Computed values

formula  symmetry  case  theory  remark  result
Na3N  Pm-3m  C substituting for N, 1 in 8  MACE-MPA-0 (machine-learned potential)  -  substitution energy 2.67 eV
Pb7SnS6Se2  P2/m  -  DFT-r2SCAN  -  calculated widest gap near the Fermi level 0.370 eV; calculated gap between filled and empty levels 0.370 eV
η2-AlCu  #12  Sn incorporated on the Cu sublattice (Sn_Cu) (site 3 of 3), on 1 of 15 sublattice sites  PET-MAD-S 1.6 (machine-learned potential)  -  substitution energy 2.50 eV
monoclinic Ge1 Hf1 Na2 Se4  #10  neutral Hf-on-Na antisite defect (Hf_Na) (site 1 of 2), 32 atoms per supercell, pure elements as reference  DFT-HSE06  doubtful: it includes the strain energy of another functional's geometry  defect formation energy 1.90 eV
zinc-blende BN  -  Cu substitutional on B, 1 out of 27  AM05  doubtful: the moment doesn't fit the electron count, so bands are partly filled on this k-mesh  net spin moment of the cell 0.790 μB; largest spin moment on one atom 0.239 μB
monoclinic Ge2 Pd1 Pt7 Si4 Sn2 Zr8  #8  -  DFT-HSE06  -  mean distance from Pt to its 8 nearest neighbours 2.673 Å; mean distance from Pd to its 8 nearest neighbours 2.665 Å
tetragonal B2 Ge1 Mg2 Rh5  #127  Ga incorporated on the Ge sublattice (Ga_Ge), on 1 of 4 sublattice sites  HISS  -  density of states within about 0.4 eV of the Fermi level 0.142 states/eV per atom
monoclinic Ni2 O7 V2  #15  -  DFT-r2SCAN  not the ground state  hole mass (harmonic mean over directions) 3.000 m_e; shear modulus (Hill average) 35.07 GPa; Young's modulus (Hill average) 93.87 GPa; largest spin moment on one atom 1.636 μB; Poisson's ratio (Hill average) 0.338; longitudinal speed of sound in a polycrystal 6.119 km/s
BaPtGa2  R-3m  (11-20) surface, 8.6 Å film  r2SCAN+SOC  -  work function 3.19 eV
tetragonal Zn1 Zr5  #123  In incorporated on the Zn sublattice (In_Zn), 11.1% In substitution  DFT-HSE06  -  density of states within about 0.4 eV of the Fermi level 0.932 states/eV per atom
tetragonal Ga1 Ni7 P2  #139  -  DFT-HSE06  doubtful: it includes the strain energy of another functional's geometry  energy of formation -0.47 eV per atom
cubic Co1 Fe1 Ta1 Ti1  #216  neutral missing Ta atom (v_Ta), 32 atoms per supercell, pure elements as reference  r2SCAN+rVV10  doubtful: it includes the strain energy of another functional's geometry  defect formation energy 3.37 eV
Ag2CuInSe4  I-42m  -  r2SCAN+SOC  -  density of states within about 0.2 eV of the Fermi level 0.525 states/eV per atom
hexagonal C2 Ga1 Sn1 Zr4  #187  neutral Zr-on-Ga antisite defect (Zr_Ga), supercell size: 32 atoms  r2SCAN+SOC  -  density of states within about 0.4 eV of the Fermi level 0.407 states/eV per atom
tetragonal Ni8 Pt1 (100)  #139  thickness t = 7.5 Å  DFT-PBEsol  -  mean distance to the nearest neighbour 2.388 Å; distance between the film's outermost nuclei 6.043 Å; shortest distance between two atoms 2.340 Å
Sr2Zn6Ga3  P-62m  (10-10) surface, 6.7 Å film  DFT-HSE06  -  work function 3.41 eV
tetragonal Ge2 Ta2 Ti1 (100)  #127  thickness t = 6.7 Å  DFT-PBEsol  -  work function 4.38 eV
monoclinic Cu5 Ir1 Ni1  #8  -  HISS  -  density of states within about 0.4 eV of the Fermi level 0.316 states/eV per atom
monoclinic Ba1 Cr1 O4 Sr1 (110)  #11  thickness t = 8.0 Å  r2SCAN+rVV10  -  surface energy 0.84 J/m²
monoclinic Ag2 Cs1 Hf1 Rb1 Se4  #3  -  DFT-r2SCAN  -  lattice constant a 6.309 Å; lattice constant b 6.283 Å; lattice constant c 7.720 Å
tetragonal Cu5 Rh1  #123  -  DFT-r2SCAN  -  volume 11.9 Å³ per atom
As2 Se3  -  Si incorporated on the As sublattice (Si_As) (6-fold site) in a sheet, 12.5% Si substitution  PBEsol+D3(BJ)  doubtful  work function 4.53 eV
monoclinic Ag2 In5 Sn1  #8  -  DFT-PBEsol  -  bulk modulus 49 GPa
triclinic Mo3 S6 Te2 Ti1  #1  neutral missing Mo atom (v_Mo) (site 3 of 3), 24 atoms per supercell, pure elements as reference  PET-OMat-S (machine-learned potential)  doubtful: it includes the strain energy of another functional's geometry  defect formation energy 5.90 eV